Computed values

When the gas-phase conversion of ZrF3I to ZrF2I2 via protonolysis by HI with release of HF is calculated with r2SCAN-D4//ωB97X-D3(BJ) (remark: the same calculation in ωB97M-V missed its lab check on activation energies; the saddle lies below the separated products), the enthalpy barrier at 298 K with respect to the free reactants on the singlet potential energy surface is 21.6 kJ mol⁻¹.
When the reaction cyclo[CCHCH(O)CHCH]* → cyclo[CCCHCH(O)CH]* + H* on Ir(100) is calculated with harmonic transition-state theory on rev-vdW-DF2 (remark: this method missed its lab check on barriers), the log10 of the rate constant of the forward reaction in s⁻¹ at 200 °C is 9.1, the log10 of the rate constant of the forward reaction in s⁻¹ at 300 °C is 9.9, the log10 of the rate constant of the forward reaction in s⁻¹ at 400 °C is 10.4 and the log10 of the reverse reaction rate per site in s⁻¹ at unit coverages and 300 °C is 8.0.
We ran PBEsol on r2SCAN geometries on Zn migration by the vacancy mechanism in OsAl [Pm-3m] (on Os's site, paired with a vacancy of Os) (remark: not checked against measurements; an upper bound; activation energies built on it missed their lab check) and found that its migration barrier in all three dimensions is 3.14 eV and its E_saddle,max (solute hops) − E_min (solute–vacancy pair) is 2.11 eV.
We ran LAK ΔSCF on r2SCAN geometries on an In atom (with a share of the trapped electrons; neighbours O at 2.15, 2.23, 2.23 and 2.38 Å; nearest metal Ga at 2.70 Å; 1.59 Å from the defect) at an O vacancy with one H 2.5 Å away (charge -1; as H on metal; the missing O was bonded to 2 In, 1 Ga and 1 Zn; the metals nearest to the vacant site are In at 1.6 Å, Ga at 1.7 Å, Zn at 2.3 Å, In at 2.6 Å and In at 3.5 Å) in amorphous oxide with a metal composition of In:Ga:Zn = 2:3:1 (remark: not checked against measurements; a learned potential made the glass; metals trap two of the electrons, and in HSE06 such forms are almost never as stable as charge +1; without the cell's charged background, about 0.2 eV higher per unit of positive charge) and found that its In 3d core-level shift (CLS) from the mean In binding energy in the pristine film is -0.07 eV.
We ran all-electron r2SCAN ΔSCF on r2SCAN+rVV10 geometries on a C atom (bonded to 3 H and C; one of 2 alike) of gaseous isopropylamine (iPrNH2) (isolated molecule) and found that its ΔE_B(C 1s) relative to C bound to 4 H in CH4(g) is -0.40 eV.
When an O atom (bonded to 3 Ga; 2.96 Å from the defect) at an O vacancy (charge 0; the missing O was bonded to 3 Ga; nearest metals Ga at 1.4 Å, Ga at 1.8 Å, Ga at 2.2 Å, Ga at 2.8 Å and Ga at 3.0 Å) in Ga2O3 in the amorphous state is calculated with HSE06 on r2SCAN geometries (remark: such values missed their lab check; a learned potential made the glass), the ¹⁷O NMR quadrupolar coupling parameter C_Q is 5.58 MHz.
We ran DFT (PBEsol) on antipolar orthorhombic (Pbca) HfO2 with S on 6.25% of the anion sites (stress-free, Hf32O60S4 cell) (remark: not checked against measurements) and found that its energy above the polar orthorhombic phase (Pca2_1) is -31.4 meV per formula unit.
We ran PBEsol ΔSCF on HSE06 geometries on a Si atom (bonded to 1 O at 1.72 Å, 1 H at 1.73 Å and 3 Si at 2.32 to 2.36 Å; bonded to the added H; 1.2 Å into the Si from the interface) at interstitial H (charge -1; 2.6 Å into the Si from the interface) in a stack of SiO2-covered Si(110) (remark: atoms' shifts narrowly missed their lab check; one small model of the interface; the frozen core made Si's shifts 12% too large in test molecules) and found that its change in the same atom's Si 2p binding energy on introducing the defect is -0.95 eV, its Si 2p initial-state shift referenced to the same atom without the defect is -0.86 eV and its core-hole screening contribution to the Si 2p shift with respect to the same atom in the absence of the defect is -0.09 eV.
We ran r2SCAN meta-GGA on a Ga atom (bonded to 4 O; 3.23 Å from the defect) at an O vacancy holding one H (charge -1; as H on metal; the missing O was bonded to 3 Ga; nearest metals Ga at 1.6 Å, Ga at 1.7 Å, Ga at 2.2 Å, Ga at 3.2 Å and Ga at 3.3 Å) in Ga-Zn-O in the amorphous phase (Ga:Zn at. ratio 5:1) (remark: not checked against measurements; a learned potential made the glass; metals trap two of the electrons; without the cell's charged background, about 0.2 eV higher per unit of positive charge; with the core hole its sign may differ) and found that its initial-state ΔBE(Ga 1s) vs. the Ga mean in the defect-free film is 0.17 eV and its initial-state Ga 1s core-level shift (CLS) from the same atom's binding energy in the pristine structure is 0.00 eV.
When a Zn atom (bonded to 4 O; 3.82 Å from the defect) at an O vacancy with one H 2.8 Å away (charge -1; as H on metal; the missing O was bonded to 1 In, 1 Ga and 2 Zn; the metals nearest to the vacant site are Ga at 1.5 Å, In at 1.8 Å, Zn at 2.7 Å, Zn at 2.9 Å and Zn at 3.0 Å) in amorphous In-Ga-Zn oxide (In:Ga:Zn = 3:1:2) is calculated with HSE06 on r2SCAN geometries (remark: such values missed their lab check; a learned potential made the glass; it may ionize in a larger cell; metals trap two of the electrons, and in HSE06 such forms are almost never as stable as charge +1), the ⁶⁷Zn C_Q is 23.6 MHz.
When a single Mg adatom at a square-microfacet (A-type) step on the Al(111) surface is calculated with RPBE, the E(step foot) − E(terrace) is -0.623 eV.
We ran r2SCAN + one-dimensional multiphonon theory with HSE06 coupling on B on Si's site next to Si on N's site in β-Si3N4 [P63/m] (on the N site with 3 Si neighbours at a mean 1.73 Å, net spin 1 μB at charge +1 and 0 μB at charge 0) (remark: the same atoms are lower as another defect; such values missed their lab check badly, and real capture can be far faster) and found that its hole trapping cross-section at 300 K, direct multiphonon mechanism, trap charge 0 before capture is 1.2e-16 cm².
We ran HSE06 hybrid DFT on near-interface C_O plus H in an a-SiO2/a-InGaZnO4 stack (1.2 Å into the amorphous SiO2 from interface 1) (remark: one site in one model; the passivant doesn't stay bonded at the defect) and found that its integrated spin density in charge state +7 is 0.00 μ_B.
When an interstitial O2 molecule in amorphous Ga-Zn oxide (Ga:Zn = 1:2) (at a site beside a void where it rests at charge 0 as a triplet O2 molecule, with O bonded to Zn at 2.46 Å, and O bonded to Zn at 2.36 Å) is calculated with r2SCAN meta-GGA (remark: a learned potential made the glass; not checked against measurements, and a related check on crystals missed; one site in one model), the effective U parameter (correlation energy) is 0.49 eV.
We ran optB88-vdW//rev-vdW-DF2 on atomic Cl adsorbed on Si-terminated C54-TiSi2(111) precovered with 5.9 I per nm² (1.36 nm² cell) (remark: the same calculation in rev-vdW-DF2 missed its lab check on clean surfaces; the surface itself rearranges; the layer has a lower arrangement that the search missed) and found that its adsorption energy (negative values indicate binding) is -3.20 eV and its adsorption energy relative to that on the clean surface (positive = destabilized) is 0.05 eV.
We ran ωB97X-D3(BJ) on the gas-phase silylation TS for Al(CH3)2Cl + Si2Cl6 → Al(SiCl3)(CH3)2 + SiCl4 (singlet path) and found that its abs(ν_imag) is 135 cm-1, its Al–Cl distance for the extra bond between the two reactants is 2.42 Å, its Mayer bond order of the additional Al–Cl bond between the two reactants is 0.47 and its sum of Hirshfeld atomic charges Σq over the fragment from reactant 1 is 0.07 e.
When O in-diffusion at Al/Ni-terminated NiAl(110) (the most weakly bound atom of an adsorbed layer of 5.7 O atoms/nm² (4 per cell), with the others left on the surface, from its most stable site on the surface to that up to 2.15 Å deep) is calculated with rev-vdW-DF2 (remark: not checked against measurements; metastable, as a structure with another adatom moved lies lower; the saddle leads to a state with another adatom moved), the overall ΔE‡ (no ZPE correction) is 1.80 eV and the ZPE-corrected barrier minus uncorrected barrier is -0.02 eV.
When an added F atom (bonded to 3 Ga at 2.19 Å; 1.6 Å into the GaN from the interface at the Ga face (0001) of GaN) at an N vacancy with added F (charge +2; 1.6 Å into the GaN from the interface at the Ga face (0001) of GaN) in a stack of fully strained Al0.25Ga0.75N on (0001) GaN is calculated with HSE06 ΔSCF (remark: atoms' shifts narrowly missed their lab check; one small model of the interface; the alloy is an ordered stand-in), the F 1s core-level energy below the GaN valence band maximum, with one-point calibration to experiment is 685.15 eV.
We ran r2SCAN meta-GGA on a K-for-Al substitution in monoclinic Al3YN4 [Cm, #8] (an ordered alloy, on the 2a site with 4 N neighbours at a mean 1.95 Å) and found that its no. of unpaired electrons for defect charge +4 is 0.0, its no. of unpaired electrons for defect charge +3 is 1, its no. of unpaired electrons for defect charge +2 is 0.0, its no. of unpaired electrons for defect charge -1 is 1 and its no. of unpaired electrons for defect charge -2 is 0.0.
When a Tc-for-Zr substitution in monoclinic ZrO2 [P21/c, #14] (charge +2, spin 1/2, about C1 symmetry, nucleus: Zr with 7 O at 2.04 to 2.27 Å, 3.44 Å from the atom with the most spin) is calculated with r2SCAN on HSE06 geometries (remark: not checked against measurements), the quadrupole interaction constant eQV_zz/h for zirconium-91 is -31.8 MHz.
When an O atom (of a hydroxyl; neighbours Ga at 1.92 Å (which has 4 O), In at 2.15 Å (6 O); H at 0.989 Å; 0.99 Å from the defect) at an O vacancy holding two H (charge +2; as one H on metal and a hydroxyl; the missing O was bonded to 1 In, 1 Ga and 1 Zn; nearest metals Ga at 1.7 Å, In at 2.3 Å, Zn at 2.4 Å, In at 3.3 Å and Zn at 3.4 Å) in amorphous oxide with a metal composition of In:Ga:Zn = 2:1:2 is calculated with LAK on r2SCAN geometries (remark: such values missed their lab check; a learned potential made the glass; the sign means little, as η is near 1), the ¹⁷O NMR quadrupolar coupling parameter C_Q is -5.23 MHz and the asymmetry η_Q of the quadrupole coupling tensor is 0.86.
We ran PBEsol ΔSCF on r2SCAN+rVV10 geometries on a C atom (in C4H12NSi; bonded to 2 H, N and C; one of 2 alike) of the adsorbed product of the step O-H* + SiH2(NEt2)2 → O-SiH2(NEt2)* + HNEt2 on bixbyite (Ia-3) In2O3 with a hydroxylated (111) face carrying bridging OH at an areal density of 3.4 nm⁻² (coverage 0.56 per nm²) (remark: its lab check passed, but had no case like this; the product may have lower forms) and found that its C 1s BE (vs. E_vac of the adsorbate-free surface, one-point calibration to experiment) is 290.00 eV.
When the band of the in-plane vibration of H bonded to three Ru (mixed with the up-and-down vibration of H bonded to three Ru; the higher in wavenumber of 2 such; one mode per cell) at the reacting site after the step C5H5* → C5H4* + H* (earlier: Cp is adsorbed alone) on clean Ru(0001) surface (1.0 nm² cell) is calculated with r2SCAN+rVV10 (remark: the product may have lower forms), the relative weight of the specified vibration in the band is 79 %.
We ran ωB97M-V/SMD//B3LYP-D4 on HF cleavage of Si-C in SiF3-CH2OH(aq), a cluster model of a low-κ film as made or after plasma (3 further explicit waters, etchant at 1 mol/L, associative path) (remark: this method missed its lab check; the change with temperature is unreliable) and found that its Δ‡G at 80 °C (greatest increase from the reactants or any preceding local minimum) is 131.4 kJ mol⁻¹ and its log10 of the per-bond transition state theory rate in s⁻¹ at 80 °C in 1 M etchant is -6.6.
When a missing Ca atom in α-CaF2 (net spin 1 μB at charge +1 and 0 μB at charge 0) is calculated with HISS (remark: such values missed their lab check), the vertical emission energy for radiative electron capture at charge state +1 is 4.99 eV and the vertical absorption energy for exciting a valence band electron to the defect at charge +1 is 5.61 eV.
When Si3H8* dissociation into SiH3SiH2SiH2* and H* on the Si-terminated (112) surface of tetragonal WSi2 with 8.0 preadsorbed Cl atoms per nm² (1.24 nm² cell) is calculated with RPBE//rev-vdW-DF2 (remark: the layer has a lower arrangement that the search missed; the surface itself rearranges; counts from the reactant's rearranged layer; the top may be too high, as its layer is in a higher form than the reactant's; may include a further rebuilding of the surface; any barrier to entering the layer is left out), the apparent activation energy relative to the gas-phase reactant is 1.86 eV.
We ran r2SCAN meta-GGA on Al-site Be at an a-type TED in hexagonal AlN [P63mc, #186] (Burgers vector 1/3⟨11-20⟩, line along [0001], glide plane (1-100), core structure: 4 ring, one defect per 10.0 Å of line) (remark: this method missed its lab check in Si; the clean core has a lower form, which was corrected for) and found that its defect–dislocation binding energy for q = -1, positive for attraction is 1.78 eV and its defect–dislocation binding energy for q = 0, positive for attraction is 2.34 eV.
When the reactant complex of the gas-phase abstraction Ru(cymene)(tmm) + F → Ru(cyclo[C(CH(CH3)2)CHCHC(CH2)CHCH])(tmm) + HF (doublet; cymene: p-cymene, tmm: trimethylenemethane) is calculated with r2SCAN-D4//ωB97X-D3(BJ) (remark: not checked against measurements), the H_rel (298 K, separated reactants as zero) is -237.7 kJ mol⁻¹.
We ran transition-state theory on r2SCAN+rVV10 on Mn/graphene (single adatom) at 3% biaxial tension (remark: this method missed its lab check on barriers) and found that its rate constant k_hop(25 °C) per path, easiest direction is 1.9e+10 s⁻¹ and its rate constant k_hop(100 °C) per path, easiest direction is 5.2e+10 s⁻¹.
When an O atom (neighbours Ga at 1.78 Å (which has 4 O), Zn at 1.89 Å (4 O), Zn at 1.94 Å (4 O); H at 2.30 Å; 2.3 Å from the defect) at interstitial H (charge -1; as H on metal; nearest metals Zn at 1.6 Å, Zn at 1.8 Å, Zn at 2.6 Å, Ga at 2.9 Å and Ga at 3.4 Å) in amorphous oxide with a metal composition of In:Ga:Zn = 1:3:6 is calculated with LAK on r2SCAN geometries (remark: such values missed their lab check; a learned potential made the glass; usually not the lowest form at this charge; includes a lasting rearrangement of the glass), the ¹⁷O NMR quadrupolar coupling parameter C_Q is 5.16 MHz and the asymmetry η_Q of the quadrupole coupling tensor is 0.42.
We ran r2SCAN with HSE06 band edges on the Pt interstitial in Al2MgO4 spinel (remark: a lower state may be missing; the guest may have taken a host atom's site; a further charge may be stable) and found that its highest stable charge state is 4 e and its lowest stable defect charge state is -2 e.
When a Cl atom (in ClF2; bonded to 2 F, and to O of the surface) of reacted ClF3 (split into ClF2 (on O) and F (on Ti)) on bare TiO2 anatase (101) surface (coverage 0.86 per nm²) is calculated with r2SCAN on r2SCAN+rVV10 geometries (remark: other products may be lower; less sure, as electrons probably drifted into a level that the hole pulls down), the QTAIM charge of Cl in the presence of the core hole, including the hole's charge is 1.19 e and the change in adsorbate Bader electron population from the ground state to the core-hole state (overestimates electron transfer) is 0.59.